First-principles data

Calculations on the InxGa1−xSb (x = 0.5)–In0.375Al0.625As0.5Sb0.5 heterointerface grown on GaSb(001) with HSE06 + SOC yield a conduction band offset ΔE_c (positive if lower in the first layer) of 0.228 eV, a valence band offset ΔE_v (positive if lower in the second layer) of 0.635 eV, a calculated band gap of the first layer of 0.328 eV and a calculated band gap of the second layer of 1.19 eV.
With HSE06 + SOC, we obtain for the InAs–Zn0.5Cd0.5S0.1875Se0.375Te0.4375 heterointerface grown on InAs(110) (remark: this method failed a lab check: barrier for electrons) a conduction band offset ΔE_c (positive if lower in the first layer) of 0.585 eV.
With a dielectric-dependent hybrid + SOC, we obtain for the BaTiO3–BaxPb1−xTiO3 (x = 0.5) heterointerface grown on Ba0.5Pb0.5Sn0.25Ti0.75O3(001) (remark: this method failed a lab check: barrier for electrons) a conduction band offset ΔE_c (positive if lower in the first layer) of 0.0185 eV.
With HSE06 + SOC, we obtain for the GaAs1−xSbx (x = 0.75)–Al0.8125Ga0.1875As0.25Sb0.75 heterointerface grown on GaP0.1875Sb0.8125(001) a conduction band offset ΔE_c (positive if lower in the first layer) of 0.488 eV, a valence band offset ΔE_v (positive if lower in the second layer) of 0.360 eV, a calculated band gap of the first layer of 0.578 eV and a calculated band gap of the second layer of 1.43 eV.
With HSE06 + SOC, we obtain for the Si–Si1−xGex (x = 0.125) heterointerface grown on Ge(001) a conduction band offset ΔE_c (positive if lower in the first layer) of 0.0971 eV, a valence band offset ΔE_v (positive if lower in the second layer) of -0.0716 eV, a calculated band gap of the first layer of 0.469 eV and a calculated band gap of the second layer of 0.494 eV.
With HSE06 + SOC, we obtain for InP0.8125Sb0.1875/InP on InP0.8125Sb0.1875(001) a conduction band offset ΔE_c (positive if lower in the first layer) of 0.0651 eV, a valence band offset ΔE_v (positive if lower in the second layer) of 0.287 eV, a calculated band gap of the first layer of 0.810 eV and a calculated band gap of the second layer of 1.16 eV.
Calculations on the In0.5Al0.5As0.3125P0.6875–In0.1875Al0.0625Ga0.75P heterointerface grown on GaAs(110) with HSE06 + SOC yield a conduction band offset ΔE_c (positive if lower in the first layer) of 0.140 eV, a valence band offset ΔE_v (positive if lower in the second layer) of -0.0454 eV, a calculated band gap of the first layer of 1.88 eV and a calculated band gap of the second layer of 1.97 eV.
With a dielectric-dependent hybrid + SOC, we obtain for β-Al0.5In0.5GaO3/β-Al0.5In0.25Ga1.25O3 on β-Ga2O3(001) a conduction band offset ΔE_c (positive if lower in the first layer) of 0.206 eV, a calculated band gap of the first layer of 4.81 eV and a calculated band gap of the second layer of 5.16 eV.
With HSE06 + SOC, we obtain for ZnO/Mg0.125Cd0.125Zn0.75O on GaN(10−10) a conduction band offset ΔE_c (positive if lower in the first layer) of -0.107 eV, a calculated band gap of the first layer of 2.47 eV and a calculated band gap of the second layer of 2.41 eV.
With HSE06 + SOC, we obtain for the ZnO–Mg0.3125Cd0.125Zn0.5625O heterointerface grown on ZnO(10−10) a conduction band offset ΔE_c (positive if lower in the first layer) of 0.0891 eV, a calculated band gap of the first layer of 2.47 eV and a calculated band gap of the second layer of 2.75 eV.
Calculations on the In0.6875Ga0.3125As0.875Sb0.125–GaSb heterointerface grown on GaSb(001) with HSE06 + SOC yield a conduction band offset ΔE_c (positive if lower in the first layer) of 0.834 eV, a valence band offset ΔE_v (positive if lower in the second layer) of -0.369 eV, a calculated band gap of the first layer of 0.124 eV and a calculated band gap of the second layer of 0.589 eV.
Calculations on the KxNa1−xTaO3 (x = 0.5)–BaxSr1−xGeO3 (x = 0.5) heterointerface grown on CaSnO3(001) with a dielectric-dependent hybrid + SOC (remark: this method failed a lab check: barrier for electrons) yield a conduction band offset ΔE_c (positive if lower in the first layer) of -2.24 eV.
With HSE06 + SOC, we obtain for the Zn0.875Mg0.125S0.9375Te0.0625–AlP heterointerface grown on ZnS(110) (remark: this method failed a lab check: barrier for electrons) a conduction band offset ΔE_c (positive if lower in the first layer) of -0.537 eV.
Calculations on Hg0.375Zn0.625S/Cd0.4375Mg0.5625S on GaAs(001) with HSE06 + SOC yield a conduction band offset ΔE_c (positive if lower in the first layer) of 0.684 eV, a valence band offset ΔE_v (positive if lower in the second layer) of 0.741 eV, a calculated band gap of the first layer of 1.83 eV and a calculated band gap of the second layer of 3.26 eV.
With HSE06 + SOC, we obtain for In0.0625Al0.9375As0.3125Sb0.6875/InAs on InAs(001) a conduction band offset ΔE_c (positive if lower in the first layer) of -1.28 eV, a valence band offset ΔE_v (positive if lower in the second layer) of 0.132 eV, a calculated band gap of the first layer of 1.44 eV and a calculated band gap of the second layer of 0.300 eV.
With HSE06 + SOC, we obtain for the GaAs–AlxGa1−xAs (x = 0.5625) heterointerface grown on In0.125Al0.875As(001) a conduction band offset ΔE_c (positive if lower in the first layer) of 0.381 eV, a valence band offset ΔE_v (positive if lower in the second layer) of 0.341 eV, a calculated band gap of the first layer of 1.14 eV and a calculated band gap of the second layer of 1.86 eV.
Calculations on the Hg0.25Cd0.1875Mg0.5625S–Zn0.5625Mg0.4375S0.5625Se0.4375 heterointerface grown on GaAs(001) with HSE06 + SOC yield a conduction band offset ΔE_c (positive if lower in the first layer) of 0.796 eV, a valence band offset ΔE_v (positive if lower in the second layer) of -0.189 eV, a calculated band gap of the first layer of 2.57 eV and a calculated band gap of the second layer of 3.17 eV.
Calculations on the β-AlxIn1−xGaO3 (x = 0.75)–β-AlInxGa1−xO3 (x = 0.5) heterointerface grown on β-Al0.75In0.25GaO3(010) with a dielectric-dependent hybrid + SOC yield a conduction band offset ΔE_c (positive if lower in the first layer) of -0.476 eV, a calculated band gap of the first layer of 5.55 eV and a calculated band gap of the second layer of 5.16 eV.
With a dielectric-dependent hybrid + SOC, we obtain for the β-(AlxIn1−x)2O3 (x = 0.75)–β-AlxIn1−xGaO3 (x = 0.5) heterointerface grown on β-Al0.75In0.25GaO3(−201) a conduction band offset ΔE_c (positive if lower in the first layer) of -0.877 eV, a calculated band gap of the first layer of 6.11 eV and a calculated band gap of the second layer of 4.78 eV.
Calculations on the β-(InxGa1−x)2O3 (x = 0.125)–β-Al0.75In0.5Ga0.75O3 heterointerface grown on β-Al0.75In0.5Ga0.75O3(001) with a dielectric-dependent hybrid + SOC yield a conduction band offset ΔE_c (positive if lower in the first layer) of 0.264 eV, a calculated band gap of the first layer of 4.74 eV and a calculated band gap of the second layer of 4.94 eV.
Calculations on Al0.0625Ga0.9375Sb/In0.1875Al0.25Ga0.5625Sb on In0.375Al0.625Sb(001) with HSE06 + SOC yield a conduction band offset ΔE_c (positive if lower in the first layer) of 0.189 eV, a valence band offset ΔE_v (positive if lower in the second layer) of 0.147 eV, a calculated band gap of the first layer of 0.216 eV and a calculated band gap of the second layer of 0.553 eV.
With HSE06 + SOC, we obtain for the InxAl1−xAs (x = 0.5625)–InxGa1−xAs (x = 0.5625) heterointerface grown on InP(001) a conduction band offset ΔE_c (positive if lower in the first layer) of -0.456 eV, a valence band offset ΔE_v (positive if lower in the second layer) of -0.236 eV, a calculated band gap of the first layer of 1.29 eV and a calculated band gap of the second layer of 0.601 eV.
Calculations on the Zn0.1875Cd0.125Mg0.6875S0.75Se0.25–In0.0625Al0.4375Ga0.5As heterointerface grown on Ge(110) with HSE06 + SOC (remark: this method failed a lab check: barrier for electrons) yield a conduction band offset ΔE_c (positive if lower in the first layer) of 0.129 eV.
With HSE06 + SOC, we obtain for Cd0.0625Mg0.9375S/GaAs on GaAs(110) (remark: this method failed a lab check: barrier for electrons) a conduction band offset ΔE_c (positive if lower in the first layer) of -0.443 eV.